Computed values

DD-r²SCAN predicts that the $\mathrm{V_{O}}$-$\mathrm{H_{i}}$ complex in ordered Hf$_{0.5}$Zr$_{0.5}$O$_{2}$ (space group Pc, no. 7) (O site, 1 Hf + 2 Zr neighbours at a mean 2.11 Å, net moment 0 μB at charge -1 and 1 μB at charge -2, metastable form at charge -1) (remark: a lower electronic state was found; the host also self-traps holes; such values missed their lab check) has a vertical emission energy if radiative (hole capture at charge -2) of 4.39 eV and a vertical photoionization energy (hole release from charge -1) of 6.33 eV. HSE06 hybrid DFT gives the $\mathrm{V_{O}}$-$\mathrm{V_{O}}$ complex in baddeleyite-type hafnium oxide (at O sites with 4 Hf neighbors (average 2.20 Å) and 4 Hf neighbors (average 2.20 Å), spin moment 0 μB in the -2 charge state and 1 μB in the -3 charge state) (remark: the spin is unsure; the host also self-traps holes; such energies were too low in their lab check) a vertical emission energy if radiative (hole capture at charge -3) of 5.08 eV. r2SCAN meta-GGA predicts that Mn on Y's site in cubic Y2O3 (space group Ia-3) (on the Y site with 6 O neighbours at a mean 2.28 Å, net spin 3 μB at charge +1 and 4 μB at charge 0) (remark: the host also self-traps holes; such energies were too low in their lab check) has a vertical emission energy if radiative (hole capture at charge 0) of 0.38 eV and a vertical photoionization energy (hole release from charge +1) of 3.31 eV. DD-r²SCAN gives N on O's site next to a vacancy of Ga in beta-Ga2O3 (space group C2/m) (on the Ga site with 4 O neighbours at a mean 1.84 Å and the O site with 3 Ga neighbours at a mean 1.87 Å, net spin 0 μB at charge +2 and 1 μB at charge +1) (remark: one charge is never the lowest (negative U); the same atoms are lower as another defect; it has rearranged away from the named sites; such values missed their lab check) a vertical emission energy if radiative (electron capture at charge +2) of 0.62 eV and a vertical photoionization energy (electron release from charge +1) of 4.10 eV. HISS gives Sb on Si's site next to interstitial Si in diamond cubic Si (space group Fd-3m) (net spin 0 μB at charge +1 and 1 μB at charge 0, in a metastable form at charge +1 and 0) (remark: such values missed their lab check) a vertical emission energy if radiative (electron capture at charge +1) of 0.21 eV, a vertical photoionization energy (electron release from charge 0) of 0.36 eV, a vertical emission energy if radiative (hole capture at charge 0) of 1.05 eV and a vertical photoionization energy (hole release from charge +1) of 1.20 eV. HSE06 hybrid DFT predicts that $\mathrm{V_{B}}$ in c-boron nitride (total spin moment of 2 μB in the +1 charge state and 3 μB in the 0 charge state, with a metastable structure in the +1 charge state) (remark: may be a broken-symmetry spin state; such energies were too low in their lab check) has a vertical emission energy if radiative (electron capture at charge +1) of 5.25 eV and a vertical photoionization energy (hole release from charge +1) of 0.54 eV. r2SCAN meta-GGA predicts that the $\mathrm{Al_{Ga}}$-$\mathrm{Be_{Ga}}$ complex in GaN (gallium nitride) (μ$_{tot}$(q = 0) = 1 μB, μ$_{tot}$(q = -1) = 0 μB) (remark: one charge would lose its carrier to a band; such energies were too low in their lab check) has a vertical emission energy if radiative (electron capture at charge 0) of 1.42 eV and a vertical photoionization energy (hole release from charge 0) of 0.95 eV. r2SCAN meta-GGA predicts that B on Si's site in 3C-SiC (space group F-43m) (net spin 1 μB at charge 0 and 0 μB at charge -1) (remark: such energies were too low in their lab check) has a vertical emission energy if radiative (electron capture at charge 0) of 0.59 eV and a vertical photoionization energy (hole release from charge 0) of 1.13 eV. HISS predicts that the $\mathrm{Be_{C}}$-$\mathrm{H_{i}}$ complex in C (carbon) (space group Fd$\bar{3}$m, no. 227) (μ$_{tot}$(q = 0) = 1 μB, μ$_{tot}$(q = -1) = 0 μB) (remark: such values missed their lab check) has a vertical emission energy if radiative (electron capture at charge 0) of 4.53 eV, a vertical photoionization energy (electron release from charge -1) of 5.34 eV, a vertical emission energy if radiative (hole capture at charge -1) of 0.68 eV and a vertical photoionization energy (hole release from charge 0) of 1.49 eV. HISS gives the $\mathrm{C_{N}}$-$\mathrm{V_{Al}}$ complex in AlN (aluminum nitride) (μ$_{tot}$(q = +3) = 1 μB, μ$_{tot}$(q = +2) = 0 μB) (remark: it has rearranged away from the named sites; the same atoms are lower as another defect; an unsure charge correction; such values missed their lab check) a vertical emission energy if radiative (electron capture at charge +3) of 3.86 eV, a vertical photoionization energy (electron release from charge +2) of 6.19 eV, a vertical emission energy if radiative (hole capture at charge +2) of 0.43 eV and a vertical photoionization energy (hole release from charge +3) of 2.76 eV. DD-r²SCAN gives $\mathrm{Cu_{Ti}}$ in anatase titanium dioxide (μ$_{tot}$(q = -1) = 2 μB, μ$_{tot}$(q = -2) = 1 μB) (remark: such values missed their lab check) a vertical emission energy if radiative (electron capture at charge -1) of 1.06 eV and a vertical photoionization energy (electron release from charge -2) of 3.10 eV.